{"compound": "cubic LiPtGa2", "space_group": "Fm-3m", "system": "r2SCAN-optimized geometry", "method": "PBEsol + Boltzmann transport with a constant relaxation time", "remark": "the same calculation in r2SCAN missed its lab check on Hall coefficients for a constant mean free path", "ordinary RH (295 K, B → 0) [×10⁻¹⁰ m³/C]": 1.41}
{"compound": "F on O's site in a stack of amorphous SiO2 between Mo(110) electrodes with 1.8 more O per nm²", "system": "3.2 Å from the electrode's outer plane at interface 1, in the amorphous SiO2, at a site bonded to 2 Mo + 1 Si, 8.9×10¹³ per cm²", "method": "DFT (r2SCAN)", "remark": "one site in one model; the defect moves or rebonds away from this site; includes another atom's leaving its site; includes a wider rearrangement of the stack; only its sign was checked against measurements", "ΔΦe, positive for increasing effective work function [eV]": 0.31}